DFT results

formula, theory, remark, result
I4/mcm CuAl2(211) on C2/c Y2GeO5(20-1), r2SCAN+rVV10 with HSE06 band edges, this method failed a lab check: a barrier's change between two metals on one substrate, electron Schottky barrier 1.46 eV; hole Schottky barrier 4.40 eV
cubic FeNi₃(110) deposited on rock-salt MgO(100), r2SCAN+rVV10, -, shortest nearest-neighbor distance across the interface 2.15 angstrom; interfacial dipole 1.54 eV
Fm-3m TiN(100) on Fm-3m HoTe(100), r2SCAN+rVV10, -, work of interfacial separation 1.18 J/m^2; shortest nearest-neighbor distance across the interface 2.35 angstrom; work function of TiN minus that of HoTe -0.488 eV
tetragonal Mn₂Au(110) deposited on rhombohedral RbSmSe₂(101̄4), r2SCAN+rVV10, this method failed a lab check: work of separation, work of interfacial separation 0.876 J/m^2
Ruddlesden-Popper Ba₂ZrS₄(001) deposited on hexagonal Li₃P(0001), r2SCAN+rVV10 with HSE06 band edges, -, band offset VBM(Ba₂ZrS₄) − VBM(Li₃P) -1.44 eV; band offset CBM(Ba₂ZrS₄) − CBM(Li₃P) -1.36 eV
"γ-Bi₂MoO₆(110) deposited on hexagonal MoSe₂(0001), coincidence cell 2", r2SCAN+rVV10, -, work of interfacial separation 0.313 J/m^2; shortest nearest-neighbor distance across the interface 3.07 angstrom; interfacial dipole -0.0301 eV
rock-salt HoAs(100) deposited on β-ThCl₄(001), r2SCAN+rVV10, this method failed a lab check: work of separation, work of interfacial separation 0.505 J/m^2
fcc Au(111) on tetragonal Ba₂HfS₄(001), r2SCAN+rVV10 with HSE06 band edges, this method failed a lab check: a barrier's change between two metals on one substrate, electron Schottky barrier 0.0610 eV; hole Schottky barrier 1.56 eV
β-W(100) deposited on C15 ScNi₂(100), r2SCAN+rVV10, -, work of interfacial separation 5.62 J/m^2; shortest nearest-neighbor distance across the interface 2.46 angstrom; work function of W minus that of ScNi₂ -0.0703 eV
"Fm-3m Cu(110) on Fm-3m ZrO2(110), fit 4", r2SCAN+rVV10, this method failed a lab check: work of separation, work of interfacial separation 1.33 J/m^2
monoclinic ZrS₃(001) deposited on rhombohedral Bi₂Te₃(0001), r2SCAN+rVV10, -, work of interfacial separation 0.279 J/m^2; shortest nearest-neighbor distance across the interface 3.75 angstrom; interfacial dipole -0.0359 eV
Fd-3m Lu2Ti2O7(110) on F-43m ZnSe(110), r2SCAN+rVV10, -, work of interfacial separation 0.438 J/m^2; shortest nearest-neighbor distance across the interface 2.00 angstrom; interfacial dipole -1.43 eV